DFT results

With HSE06, we obtain for BaPdCdGa in #160 a theoretical band gap E_g of 0.00 eV.
With DD-r2SCANH, we obtain for Ga3AlP2As2 in Pmm2 (at 1 GPa) a theoretical band gap E_g of 2.04 eV.
Calculations on MgPb2S2Se in #71 with HSE06 yield a theoretical band gap E_g of 0.99 eV.
Calculations on Sc2AgC in #166 with HISS (remark: doubtful: it relaxed to a cell whose proportions differ from the given one's by over 8%) yield a theoretical band gap E_g of 0.00 eV.
With WC, we obtain for CaLa in P-3m1 a theoretical band gap E_g of 0.00 eV.
Calculations on Sr4AgAu3P2Sb2 in Imm2 with HSE06 yield a theoretical band gap E_g of 0.00 eV.
With DD-r2SCANH, we obtain for LaBiO2I2 in #99 a theoretical band gap E_g of 2.83 eV.
Calculations on HfSn3S4Se4 in #156 with DD-r2SCANH yield a theoretical band gap E_g of 1.28 eV.
With HSE06, we obtain for In2GaAl3As4Sb2 in #8 a theoretical band gap E_g of 0.40 eV.
Calculations on Lu6As2PSb3 in #12 with optB88-vdW yield a theoretical band gap E_g of 0.00 eV.
With WC, we obtain for Au2AgZn in #123 (4 GPa) a theoretical band gap E_g of 0.00 eV.
Calculations on Rb2Ga2Br5Cl in #1 with r²SCAN yield a theoretical band gap E_g of 3.65 eV.
Calculations on CaRhGeSi2 in #107 with r²SCAN yield a theoretical band gap E_g of 0.00 eV.
Calculations on Zr6WPt in #139 (4.5 GPa) with HSE06 yield a theoretical band gap E_g of 0.00 eV.
With evGW0@r2SCAN, we obtain for Tl2CdZnF6 in #225 a theoretical band gap E_g of 6.90 eV.
With HISS+SOC, we obtain for SnPt2Se6 in #12 a theoretical band gap E_g of 0.88 eV.